DFT results

| Crystal | Symmetry | Case | Theory | Remark | Drop in κ_lat at T = 300 K [%] | Defect-induced thermal resistivity at 300 K [m K/kW] |
|---|---|---|---|---|---|---|
| zinc-blende Ge0.5Si0.5 | - | Ge-site Sb, ordered approximant, net defect charge +1 e, 1×10²⁶ defects/m³, e-ph scattering omitted | PBEsol (partly with r2SCAN force constants) + T-matrix and Boltzmann transport | the same calculation in r2SCAN missed its lab check on dopants that give free carriers; the real, disordered material conducts heat much less well | 38 | 5.5 |
| 3C-silicon carbide | - | P interstitial, q = +5, defect density 1×10²⁰ cm⁻³, without phonon-carrier scattering | PBEsol (partly with r2SCAN force constants) + T-matrix and Boltzmann transport | the same calculation in r2SCAN missed its lab check on dopants that give free carriers; the defect's scattering is probably a little low; may not be converged in the phonon mesh | 67 | 4.3 |
| monoclinic zirconia | P2_1/c | Zr-site Sb, defects of charge +1 at 1×10²⁰ cm⁻³, no scattering by free electrons or holes, mean over crystal directions | HSE06 (partly with r2SCAN force constants) + T-matrix and Boltzmann transport | the same calculation in r2SCAN missed its lab check on dopants that give free carriers; the defect's scattering is probably a little low; the host's anharmonic force constants fit less well than usual | 17 | 19 |
| sapphire (alumina) | - | Al-site Be, orientationally averaged, 1×10²⁰ cm⁻³ defects in the -1 charge state, Be displaced from the lattice site on relaxation, without phonon–carrier scattering | HSE06 (partly with r2SCAN force constants) + T-matrix and Boltzmann transport | the same calculation in r2SCAN missed its lab check on dopants that give free carriers; the defect's scattering is probably a little low | 12 | 3.8 |
| MgO | Fm-3m | Rh on Mg's site, charge +1, no free-carrier scattering, 1e20 defects/cm³ | PBEsol (partly with r2SCAN force constants) + T-matrix and Boltzmann transport | the same calculation in r2SCAN missed its lab check on dopants that give free carriers; the defect's scattering is probably a little low | 23 | 5.5 |
| BN (boron nitride) | F-43m | B-site Y, charge q = 0, n_def = 1×10²⁰ cm⁻³ | PBEsol (partly with r2SCAN force constants) + T-matrix and Boltzmann transport | the same calculation in r2SCAN missed its lab check; from a small supercell, whose images affect the defect strongly | 68 | 2.4 |
| GaP (gallium phosphide) | - | P-site F, zero net charge, vacancy-interstitial-type complex with fluorine off-center, concentration 1x10^20 cm^-3 | PBEsol (partly with r2SCAN force constants) + T-matrix and Boltzmann transport | the same calculation in r2SCAN missed its lab check; rough, as an atom is too loosely held to be harmonic | 70 | 24 |
| ZnInGaO4 (indium gallium zinc oxide) | R3m | In-site As, ordered approximant, 1e20 defects/cc, each with charge +2, excl. free-carrier scattering, directional avg. | r2SCAN + T-matrix and Boltzmann transport | this method missed its lab check on dopants that give free carriers; the defect's scattering is probably a little low; the real, disordered material conducts heat much less well; probably a little high, from the phonon mesh | 14 | 6.4 |
| C | Fd-3m | Ce on C's site, charge +2, no free-carrier scattering, 1e20 defects/cm³ | r2SCAN + T-matrix and Boltzmann transport | this method missed its lab check on dopants that give free carriers | 84 | 2.3 |
| InN (indium nitride) | - | N-site H, defects of charge +2 at 1×10²⁰ cm⁻³, no scattering by free electrons or holes, mean over crystal directions | r2SCAN + T-matrix and Boltzmann transport | this method missed its lab check on dopants that give free carriers; the defect's scattering is probably a little low; rough, as an atom is too loosely held to be harmonic | 67 | 17 |
| zinc-blende aluminum phosphide | F-43m | Al-site Mg, q = -1, defect density 1×10²⁰ cm⁻³, without phonon-carrier scattering | HSE06 (partly with r2SCAN force constants) + T-matrix and Boltzmann transport | the same calculation in r2SCAN missed its lab check on dopants that give free carriers; the defect's scattering is probably a little low | 29 | 3.9 |
| InP (indium phosphide) | - | Ni interstitial, charge q = 0, n_def = 1×10²⁰ cm⁻³ | PBEsol (partly with r2SCAN force constants) + T-matrix and Boltzmann transport | the same calculation in r2SCAN missed its lab check | 62 | 32 |